{"formula": "ordered In0.5Al0.5N", "sg": "Pna21", "case": "point defect Si_Al", "xc": "HSE06", "(0/+1) donor level above the valence band [eV]": 2.75, "(0/+1) donor level below the conduction band [eV]": 0.03}
{"formula": "ordered MoSe0.5S1.5", "sg": "P3m1", "case": "point defect H_i", "xc": "HSE06", "(0/+1) donor level above the valence band [eV]": 1.10, "(0/+1) donor level below the conduction band [eV]": 0.07}
{"formula": "orthorhombic Y2W3O12", "case": "point defect Cl_O, 8d: 0.16, 0.14, 0.21", "xc": "r2SCAN with HSE06 band edges", "(0/+1) donor level above the valence band [eV]": 4.16, "(0/+1) donor level below the conduction band [eV]": 1.99, "(-1/0) acceptor level above the valence band [eV]": 5.25, "(-1/0) acceptor level below the conduction band [eV]": 0.90}
{"formula": "LaBi3Te6 (lanthanum bismuth telluride)", "sg": "P21/m", "case": "point defect Bi_Te, crystallographic site 2e, x/a = 0.12, y/b = 0.25, z/c = 0.48", "xc": "r2SCAN+rVV10 with HSE06 band edges", "(-1/0) acceptor level above the valence band [eV]": 0.01, "(-1/0) acceptor level below the conduction band [eV]": 1.12}
{"formula": "yavapaiite-type BaGe(PO4)2", "case": "point defect Va_O, Wyckoff site 4i, x = 0.32, y = 0, z = 0.88", "xc": "r2SCAN with HSE06 band edges", "remark": "further charges may be stable", "(0/+2) transition level above the valence band [eV]": 2.70, "(0/+2) transition level below the conduction band [eV]": 3.84}
{"formula": "beta-Ba2TiO4", "case": "point defect La_Ba, crystallographic site 4e, x/a = 0.03, y/b = -0.0, z/c = 0.3", "xc": "HSE06", "(0/+1) donor level above the valence band [eV]": 5.09, "(0/+1) donor level below the conduction band [eV]": 0.68}
{"formula": "2H-WS2", "sg": "P63/mmc", "case": "interstitial F", "xc": "HSE06", "remark": "further charges may be stable", "(-1/+1) transition level above the valence band [eV]": 0.10, "(-1/+1) transition level below the conduction band [eV]": 1.49}
{"formula": "MgGa2Se2S2", "sg": "R-3m", "case": "point defect Va_S", "xc": "HSE06", "remark": "further charges may be stable", "(0/+2) transition level above the valence band [eV]": 0.95, "(0/+2) transition level below the conduction band [eV]": 1.43}
{"formula": "bixbyite In2O3", "sg": "Ia-3", "case": "point defect F_i", "xc": "HSE06", "remark": "further charges may be stable", "(-1/0) acceptor level above the valence band [eV]": 0.85, "(-1/0) acceptor level below the conduction band [eV]": 1.75}
{"formula": "4H-SiC", "sg": "P63mc", "case": "N on C's site next to a vacancy of C", "xc": "HSE06", "(+2/+3) triple donor level above the valence band [eV]": 1.13, "(+2/+3) triple donor level below the conduction band [eV]": 2.01, "(+1/+2) double donor level above the valence band [eV]": 1.26, "(+1/+2) double donor level below the conduction band [eV]": 1.88, "(0/+1) donor level above the valence band [eV]": 1.74, "(0/+1) donor level below the conduction band [eV]": 1.40}
{"formula": "InAl3N4", "sg": "Cm", "case": "In vacancy", "xc": "r2SCAN with HSE06 band edges", "(+2/+3) triple donor level above the valence band [eV]": 0.58, "(+2/+3) triple donor level below the conduction band [eV]": 2.92, "(-1/0) acceptor level above the valence band [eV]": 1.72, "(-1/0) acceptor level below the conduction band [eV]": 1.79, "(-3/-2) triple acceptor level above the valence band [eV]": 2.99, "(-3/-2) triple acceptor level below the conduction band [eV]": 0.52}
{"formula": "Sr2Bi2O2Se3", "sg": "C2/m", "case": "La on Sr's site", "xc": "HSE06", "(-1/+1) transition level above the valence band [eV]": 1.56, "(-1/+1) transition level below the conduction band [eV]": 0.13}